{"compound": "Ga7AlO12", "space_group": "P-1", "system": "Ga on Al's site, in the growth that favours it most", "method": "r2SCAN with HSE06 band edges", "formation energy for E_F in the middle of the band gap [eV]": 0.11}